With rigid-ion Morse (force field), we obtain for Ti2ZrBa3O9 (space group Pmm2) (+2% [001] uniaxial strain, lateral dimensions fixed) (remark: doubtful) a strain energy of 4.483 meV atom⁻¹ and an axial stress under uniaxial loading (tensile positive) of 5.089 GPa.
Calculations on ordered Sc0.25In0.25Al0.5N (space group I-4) (under biaxial strain of -2% in the (001) plane) with DFT-PBEsol yield a strain energy of 5.794 meV atom⁻¹ and an avg. in-plane stress (+ = tension) of -3.767 GPa.
Calculations on SrGa2 (space group P6/mmm) (-4.5% uniaxial strain along [1-100], other dimensions held) with PET-MAD-S 1.6 (machine-learned potential) yield a strain energy of 19.38 meV atom⁻¹ and an axial stress under uniaxial loading (tensile positive) of -5.691 GPa.
With rigid-ion Morse (force field), we obtain for Li2SiO3 (space group Cmc21) (-2.4% biaxial strain in the (001) plane) a strain energy of 6.417 meV atom⁻¹ and an avg. in-plane stress (+ = tension) of -4.494 GPa.
Calculations on SrPbZr2O6 (space group Pmm2) (+0.5% uniaxial strain along [010]) with SevenNet-l3i5 (machine-learned potential) yield a strain energy of 0.222 meV atom⁻¹ and an axial stress under uniaxial loading (tensile positive) of 0.926 GPa.
Calculations on Cd4Se2STe (space group Pmm2) (+1.5% uniaxial strain along [100]) with DFT-PBE yield a strain energy of 0.772 meV atom⁻¹ and an axial stress under uniaxial loading (tensile positive) of 0.631 GPa.
With GFN1-xTB (tight binding), we obtain for ordered Sn0.25Si0.25Ge0.5 (space group I-42d) (under biaxial strain of +3% in the (001) plane) a strain energy of 13.06 meV atom⁻¹ and an avg. in-plane stress (+ = tension) of 2.677 GPa.
With WC, we obtain for InSc5N6 (space group C2/m) (under biaxial strain of -1% in the (100) plane) a strain energy of 3.291 meV atom⁻¹ and an avg. in-plane stress (+ = tension) of -4.651 GPa.
Calculations on SiGe (space group Pmma) (+3.6% uniaxial strain along [001], other dimensions held) with DFT-PBEsol yield a strain energy of 11.46 meV atom⁻¹ and an axial stress under uniaxial loading (tensile positive) of 4.683 GPa.
Calculations on In2Ga2P3As (space group R3m) (+3% uniaxial strain along [0001], other dimensions held) with GFN1-xTB (tight binding) yield a strain energy of 8.369 meV atom⁻¹ and an axial stress under uniaxial loading (tensile positive) of 3.597 GPa.
Calculations on Mo2WNbS8 (space group P3m1) (+1.5% [1-100] uniaxial strain, lateral dimensions fixed) with PBE+D3(BJ) yield a strain energy of 2.446 meV atom⁻¹ and an axial stress under uniaxial loading (tensile positive) of 3.180 GPa.
Calculations on 15R-ZnS (space group R3m) (+1% uniaxial strain along [1-100], other dimensions held) with SevenNet-0 (machine-learned potential) yield a strain energy of 0.727 meV atom⁻¹ and an axial stress under uniaxial loading (tensile positive) of 1.142 GPa.